Calculated properties

LaO9ScY4 (Cm) by SCAN => electron band mass 1.25 m₀
RbK4AgAs2 (R-3m) by HSE06 => electron band mass 0.20 m₀
C8H4As2 (P2_1/c), at p = 4 GPa by optB88-vdW (remark: doubtful) => electron band mass 0.33 m₀
HAlSeO5 (C2/c) by HSE06 => electron band mass 0.51 m₀
Cd2Pb2Se5Sn (P-1), at p = 2 GPa by r2SCAN => electron band mass 0.32 m₀
LaSe2Tl (R-3m) by mBJ (remark: doubtful) => electron band mass 3.97 m₀
AsCaO6Sb (P-31m), cell parameters taken from SrSbAsO6 by mBJ => electron band mass 0.73 m₀
BaNb4O12Sr (P2/m), +2.4% biaxial strain parallel to (100) by BEEF-vdW (remark: doubtful: the result may have an error that comes from the set-up or the analysis) => electron band mass 0.90 m₀
BaHfO6Sn2 (P4mm) by HSE06 => electron band mass 0.53 m₀
TeZn (Pnma), at p = 2 GPa by PBEsol (remark: doubtful) => electron band mass 0.17 m₀; vs measured: TeZn (cubic, F-43m) at ambient pressure: electron mass = 0.122 m_e
Be3Cd2Se5 (I-4m2) by revTPSS => electron band mass 0.17 m₀
AsB2GaN2 (Fmm2) by r2SCAN+rVV10 => electron band mass 0.35 m₀
BiScTe3 (P-1) by PBEsol => electron band mass 0.68 m₀
Ruddlesden–Popper Sr3Ti2O7 (I4/mmm), -3% biaxial strain in the (110) plane by r2SCAN => electron band mass 0.62 m₀
CaCdPH (P63mc) by AK13 => electron band mass 0.56 m₀
AlPSe2Te2 (P1) by r2SCAN+D3(BJ) => electron band mass 0.53 m₀
LaInOSe2 (P4/nmm) by PBEsol => electron band mass 1.08 m₀
InO4Ta (P1) by r2SCAN => electron band mass 1.44 m₀
Mg3PbS6Zn2 (P1), cell parameters taken from Mg3HgZn2S6 by r2SCAN => electron band mass 0.58 m₀
Na2SeS (P63mc), +0.8% biaxial strain in the (10-10) plane by LDA => electron band mass 0.30 m₀
C2N2S (Cmce), cell parameters taken from C2N2Se by HSE06+D3 => electron band mass 1.46 m₀
ordered MgS0.125Se0.875 (P3m1), -1.5% biaxial strain parallel to (0001) by PBEsol => electron band mass 0.20 m₀
Al2HfO6Pb (Amm2) by TASK (remark: doubtful) => electron band mass 1.00 m₀
AuCl3 (P2_1/c) by rev-vdW-DF2 => electron band mass 1.77 m₀